Calculated properties

compound  space group  theory  result
lacunar spinel GaTa4Se8  -  r2SCAN  mean Bader basin volume (Ga) 15.0 Å³; mean Bader basin volume (Ta) 14.4 Å³; mean Bader basin volume (Se) 26.5 Å³
ordered Hg0.5Cd0.5S  Pmn21, #31  r2SCAN+rVV10  mean Bader basin volume (Hg) 25.1 Å³; mean Bader basin volume (Cd) 20.5 Å³; mean Bader basin volume (S) 27.8 Å³